Calculated properties

Q: What does HSE06 give for interstitial-type O defect near the boundary of non-crystalline HfO₂ on non-crystalline In₂O₃ (depth 2.4 Å in a-HfO₂ from interface 1, q = +2: 1 Hf and 2 O neighbours, q = -2: 2 Hf and 2 In neighbours) (remark: one site in one model; shallow levels aren't counted; the defect moves or rebonds away from this site; its depth differs with its charge)?
A: The energetically favored charge state with the Fermi level at the top of the valence band of amorphous In₂O₃ is 2 e and the stable defect charge for the Fermi level at the bottom of the conduction band of amorphous In₂O₃ is -2 e.